DFT results

Q: What does r²SCAN+D4 give for (H3O)Cl3 (C2/m)?
A: The calculated density is 1.59 g/cc and the energy relative to the most stable decomposition products is 26 meV per atom.

Task: estimate the r²SCAN+U result for Sr2NiPoO6 (Fm-3m).
Answer: calculated density 6.77 g/cc

Task: estimate the DFT-r2SCAN result for SrCu2Te2 (P-3m1).
Answer: formation enthalpy -0.8 eV atom⁻¹

Task: estimate the r²SCANh result for SrCa2Ti2O7 (I4/mmm).
Answer: V/N 12 A^3/atom

Task: estimate the DFT-HSE06 result for Pt3Se2Br2 (Immm).
Answer: calculated smallest direct gap 1.82 eV

Task: estimate the PBEsol+DMFT at 600 K result for CsNiO2 (C2/m) (double counting: following, kelvin: 600).
Answer: magnetic-ion contribution to the states at the poorer edge of the DMFT gap (0 if there is no gap or a wide band sets it) 49 %

Task: estimate the DFT-r2SCAN result for CsInSn2S6 (P-31m).
Answer: formation enthalpy -0.8 eV atom⁻¹

Task: estimate the DD-RSH-CAM result for Ca3PCl3 (Pm-3m).
Answer: calculated band gap 3.7 eV